DFT results

Task: estimate the DFT-PBEsol result for In3GaSbPAs2 (Cm).
Answer: longitudinal speed of sound in a polycrystal 4.101 km/s, transverse speed of sound in a polycrystal 2.216 km/s and elastic Debye temperature 244.0 K

Task: estimate the DFT-HSE06 result for tetragonal In1 Lu1 Y1 Zn1 (I4/mmm, no. 139).
Answer: longitudinal speed of sound in a polycrystal 3.877 km/s, transverse speed of sound in a polycrystal 2.252 km/s and elastic Debye temperature 257.9 K

Task: estimate the DFT-HSE06 result for Sn2Si3Ge3 (Pm).
Answer: longitudinal speed of sound in a polycrystal 5.453 km/s, transverse speed of sound in a polycrystal 3.287 km/s and elastic Debye temperature 372.0 K

Q: What does MACE-MPA-0 (machine-learned potential) give for cubic Ag1 Ca1 P1 Sr1 (F4̄3m, no. 216)?
A: The longitudinal speed of sound in a polycrystal is 3.375 km/s, the transverse speed of sound in a polycrystal is 1.624 km/s and the elastic Debye temperature is 184.2 K.

Task: estimate the DFT-PBEsol result for orthorhombic C6 Si5 Sn1 (Pmm2, no. 25).
Answer: longitudinal speed of sound in a polycrystal 10.10 km/s, transverse speed of sound in a polycrystal 6.270 km/s and elastic Debye temperature 921.7 K

Q: What does DFT-PBEsol give for orthorhombic As1 In6 P5 (C222, no. 21)?
A: The longitudinal speed of sound in a polycrystal is 4.653 km/s, the transverse speed of sound in a polycrystal is 2.521 km/s and the elastic Debye temperature is 283.3 K.

Task: estimate the DFT-PBEsol result for Ti2VCN2 (Imm2).
Answer: longitudinal speed of sound in a polycrystal 10.08 km/s, transverse speed of sound in a polycrystal 6.011 km/s and elastic Debye temperature 946.5 K

Task: estimate the DFT-PBEsol result for monoclinic Ag2 Al1 In1 O4 (C2/m, no. 12) (remark: doubtful: it relaxed to a cell whose proportions differ from the given one's by over 8%).
Answer: longitudinal speed of sound in a polycrystal 5.403 km/s, transverse speed of sound in a polycrystal 2.546 km/s and elastic Debye temperature 365.1 K

Task: estimate the DFT-HSE06 result for orthorhombic Au2 Ga3 In1 Ti2 (Fmmm, no. 69).
Answer: longitudinal speed of sound in a polycrystal 4.312 km/s, transverse speed of sound in a polycrystal 2.188 km/s and elastic Debye temperature 285.1 K

Q: What does PET-OMAD-S (machine-learned potential) give for cubic perovskite BaNbO3 (Pm-3m) (at 15 GPa)?
A: The longitudinal speed of sound in a polycrystal is 7.305 km/s, the transverse speed of sound in a polycrystal is 3.856 km/s and the elastic Debye temperature is 551.0 K.

Q: What does DFT-PBEsol give for cubic Al1 Ir1 Ru1 Zr1 (F4̄3m, no. 216)?
A: The longitudinal speed of sound in a polycrystal is 5.764 km/s, the transverse speed of sound in a polycrystal is 3.147 km/s and the elastic Debye temperature is 421.1 K.

Q: What does DFT-PBEsol give for monoclinic Al4 As4 Ga1 In1 P2 (Cm, no. 8)?
A: The longitudinal speed of sound in a polycrystal is 5.630 km/s, the transverse speed of sound in a polycrystal is 3.160 km/s and the elastic Debye temperature is 369.5 K.

Task: estimate the DFT-PBEsol result for CoRhAg2Te8 (C2/m).
Answer: longitudinal speed of sound in a polycrystal 3.122 km/s, transverse speed of sound in a polycrystal 1.792 km/s and elastic Debye temperature 203.8 K

Q: What does DFT-PBEsol give for rock-salt SnTe (Fm3̄m, no. 225)?
A: The longitudinal speed of sound in a polycrystal is 3.708 km/s, the transverse speed of sound in a polycrystal is 2.197 km/s and the elastic Debye temperature is 231.2 K.
As measured, it has a longitudinal speed of sound of 3005 m/s, a transverse speed of sound of 1750 m/s (ultrasonic pulse echo) and a Debye temperature of 139 K (high-temperature constant value).

Q: What does DFT-PBEsol give for HfTiIr6 (Fm-3m)?
A: The longitudinal speed of sound in a polycrystal is 5.295 km/s, the transverse speed of sound in a polycrystal is 2.995 km/s and the elastic Debye temperature is 405.7 K.

Task: estimate the DFT-PBEsol result for orthorhombic As1 Pt1 S1 (Pmn2₁, no. 31).
Answer: longitudinal speed of sound in a polycrystal 4.527 km/s, transverse speed of sound in a polycrystal 2.037 km/s and elastic Debye temperature 260.5 K

Task: estimate the DFT-PBEsol result for orthorhombic Co5 Pt1 (Cmmm, no. 65).
Answer: longitudinal speed of sound in a polycrystal 5.767 km/s, transverse speed of sound in a polycrystal 3.113 km/s and elastic Debye temperature 461.1 K

Task: estimate the PET-OMat-S (machine-learned potential) result for monoclinic Al1 Ga2 In1 P1 Sb3 (Cm, no. 8).
Answer: longitudinal speed of sound in a polycrystal 4.175 km/s, transverse speed of sound in a polycrystal 2.367 km/s and elastic Debye temperature 254.8 K

Task: estimate the DFT-PBEsol result for trigonal Hf2 Pt9 Ti1 (P3̄m1, no. 164).
Answer: longitudinal speed of sound in a polycrystal 4.697 km/s, transverse speed of sound in a polycrystal 2.530 km/s and elastic Debye temperature 337.1 K

Q: What does PET-OMAD-S (machine-learned potential) give for CsCl-type PdAl?
A: The longitudinal speed of sound in a polycrystal is 5.344 km/s, the transverse speed of sound in a polycrystal is 2.605 km/s and the elastic Debye temperature is 360.8 K.

Q: What does PET-OMAD-S (machine-learned potential) give for cubic Ir1 W3 (Pm3̄n, no. 223)?
A: The longitudinal speed of sound in a polycrystal is 4.829 km/s, the transverse speed of sound in a polycrystal is 2.368 km/s and the elastic Debye temperature is 318.6 K.

Task: estimate the DFT-r2SCAN result for monoclinic Cd4 Mg2 S1 Se1 Te4 (C2, no. 5).
Answer: longitudinal speed of sound in a polycrystal 3.642 km/s, transverse speed of sound in a polycrystal 1.787 km/s and elastic Debye temperature 195.8 K

Q: What does DFT-PBEsol give for tetragonal Al1 Ba1 Ga1 Te4 (P4̄2m, no. 111)?
A: The longitudinal speed of sound in a polycrystal is 2.892 km/s, the transverse speed of sound in a polycrystal is 1.647 km/s and the elastic Debye temperature is 168.7 K.

Q: What does PET-OMat-S (machine-learned potential) give for cubic Ir1 Li1 Sn1 Zr1 (F4̄3m, no. 216)?
A: The longitudinal speed of sound in a polycrystal is 4.838 km/s, the transverse speed of sound in a polycrystal is 2.684 km/s and the elastic Debye temperature is 345.6 K.

Task: estimate the PET-OMAD-S (machine-learned potential) result for CdZnSc4O8 (F-43m).
Answer: longitudinal speed of sound in a polycrystal 7.058 km/s, transverse speed of sound in a polycrystal 3.597 km/s and elastic Debye temperature 519.5 K

Q: What does DFT-r2SCAN give for monoclinic Ag2 Ba1 Hf1 S2 Se2 (C2, no. 5)?
A: The longitudinal speed of sound in a polycrystal is 2.880 km/s, the transverse speed of sound in a polycrystal is 1.371 km/s and the elastic Debye temperature is 153.3 K.

Task: estimate the PET-MAD-S 1.6 (machine-learned potential) result for cubic Al1 O6 Sr2 V1 (Fm3̄m, no. 225).
Answer: longitudinal speed of sound in a polycrystal 8.162 km/s, transverse speed of sound in a polycrystal 4.889 km/s and elastic Debye temperature 725.7 K

Q: What does DFT-PBEsol give for tetragonal Al3 In1 Ti6 Zn2 (I4mm, no. 107)?
A: The longitudinal speed of sound in a polycrystal is 6.184 km/s, the transverse speed of sound in a polycrystal is 3.463 km/s and the elastic Debye temperature is 456.7 K.

Task: estimate the DFT-PBEsol result for orthorhombic Eu1 Ge6 Pt2 Sr1 (Amm2, no. 38).
Answer: longitudinal speed of sound in a polycrystal 4.021 km/s, transverse speed of sound in a polycrystal 2.051 km/s and elastic Debye temperature 252.4 K

Task: estimate the DFT-PBEsol result for orthorhombic Cd1 Hg1 Mg2 S1 Se3 (Amm2, no. 38).
Answer: longitudinal speed of sound in a polycrystal 3.791 km/s, transverse speed of sound in a polycrystal 1.751 km/s and elastic Debye temperature 197.4 K

Task: estimate the DFT-r2SCAN result for orthorhombic Co6 Cu3 Nb2 Ta1 (Immm, no. 71).
Answer: longitudinal speed of sound in a polycrystal 5.617 km/s, transverse speed of sound in a polycrystal 2.612 km/s and elastic Debye temperature 380.8 K

Task: estimate the DFT-PBEsol result for orthorhombic Ge1 Ru4 Si3 Sr2 (Amm2, no. 38) (remark: doubtful: it relaxed to a cell whose proportions differ from the given one's by over 8%).
Answer: longitudinal speed of sound in a polycrystal 5.130 km/s, transverse speed of sound in a polycrystal 3.105 km/s and elastic Debye temperature 390.0 K